{"compound": "CuAlGe2P4", "space_group": "Pc, #7", "method": "r2SCAN meta-GGA", "crystal density [g cm⁻³]": 3.84, "energy above the convex hull of competing phases [meV per atom]": 13, "atomization energy per atom [eV/atom]": 3.88}
{"compound": "zinc carbodiimide", "space_group": "P4122, #91", "method": "r2SCAN meta-GGA", "total magnetic moment per atom [μB per atom]": 0.00}
{"compound": "CaCe4N6", "space_group": "C2/m, #12", "method": "r2SCAN meta-GGA", "crystal density [g cm⁻³]": 6.06, "energy above the convex hull of competing phases [meV per atom]": 120, "atomization energy per atom [eV/atom]": 5.69}
{"compound": "NiAu7In", "space_group": "P312, #149", "method": "r2SCAN meta-GGA", "formation enthalpy [eV/atom]": -0.02}
{"compound": "CdSnF4", "space_group": "C2/c, #15", "method": "DFT (PBEsol)", "total magnetic moment per atom [μB per atom]": 0.00}
{"compound": "NiNb3F18", "space_group": "P-3c1, #165", "method": "HSE06 hybrid DFT", "computed fundamental gap including spin–orbit effects [eV]": 3.36}
{"compound": "Be2AlCN", "space_group": "P63/mmc, #194", "method": "r2SCAN meta-GGA", "crystal density [g cm⁻³]": 2.91, "energy above the convex hull of competing phases [meV per atom]": 114, "atomization energy per atom [eV/atom]": 5.43}
{"compound": "Ta3Nb", "space_group": "Fm-3m, #225", "method": "r²SCAN+rVV10", "crystal density [g cm⁻³]": 14.75, "energy above the convex hull of competing phases [meV per atom]": 9, "atomization energy per atom [eV/atom]": 7.95, "electronic DOS g(E_F) [per eV per atom]": 1.26}
{"compound": "Y3AlO6", "space_group": "R-3, #148", "method": "r²SCANh", "computed bandgap [eV]": 6.16}
{"compound": "La3BiSe3", "space_group": "P213, #198", "method": "r2SCAN meta-GGA", "total magnetic moment per atom [μB per atom]": 0.00}
{"compound": "La4Ga3IrO12", "space_group": "P21/c, #14", "method": "HSE06 hybrid DFT", "computed fundamental gap including spin–orbit effects [eV]": 3.73}
{"compound": "cubic perovskite strontium titanium oxide", "method": "r²SCAN (on a learned potential's structures, which DFT didn't relax again where its forces were small, with any size correction from that potential's own relaxations)", "migration barrier E_m for 3D O diffusion by the vacancy mechanism [eV]": 0.53}
{"compound": "KGd2H2S2", "space_group": "R-3m, #166", "method": "r2SCAN meta-GGA", "total magnetic moment per atom [μB per atom]": 0.00}
{"compound": "YSiO", "space_group": "R-3m, #166", "method": "DFT (PBEsol)", "shear modulus of elasticity [GPa]": 60, "Young's modulus [GPa]": 152}
{"compound": "dialuminum tritelluride", "space_group": "Cc, #9", "method": "r²SCAN+rVV10", "volume per atom [Å^3/atom]": 31.7}
{"compound": "CaLu2Rh2GeSi2", "space_group": "Cmc21, #36", "method": "r2SCAN meta-GGA", "formation enthalpy [eV/atom]": -0.98}